TaMo [Pmmm], (110) surface, 11.7 Å film; LDA (remark: doubtful: it includes the strain energy of another functional's geometry); surface energy 3.5 J/m2
Au3Rh2Y3 (10-10) [P-62m, #189], 18.5 Å film; r2SCAN; surface energy 1.5 J/m2
PdAl4Si [R-3m], (11-20) surface, 8.5 Å film; PET-OMat-S (machine-learned potential); surface energy 0.9 J/m2
δ′-Ti2N (101), 7.4 Å film; HSE06 (remark: doubtful: it includes the strain energy of another functional's geometry); surface energy 2.7 J/m2